DFT results

| Crystal | Symmetry | Functional | Remark | net spin moment [μ_B/atom] |
|---|---|---|---|---|
| Y5Se5S2 | C2/m | r2SCAN+rVV10 | - | 0.00 |
| MgHg4Te5 | I-4 | DFT (r2SCAN) | - | 0.00 |
| CeAuAl4Ge2 | R-3m | DFT (r2SCAN) | the magnetic order is undecided | 0.01 |
| AgCu2PSe4 | I-42m | hybrid DFT (HSE06) | - | 0.00 |
| ZnSnBi2 | I-42d | r2SCAN+rVV10 | - | 0.00 |
| Mg6SiO8 | Fm-3m | DFT (r2SCAN) | - | 0.00 |
| LiPrGe | P4/nmm | DFT (r2SCAN) | 4f moments left out | 0.00 |
| RbBiS2 | R-3m | r2SCAN+rVV10 | - | 0.00 |
| Ca5Al6O14 | Cmc21 | hybrid DFT (HSE06) | - | 0.00 |
| PtSeS | P3m1 | DFT (r2SCAN) | - | 0.00 |
| Rb2W2O7 | P21/c | r2SCANh | - | 0.00 |
| TiMo7 | P4/mmm | DFT (r2SCAN) | - | 0.00 |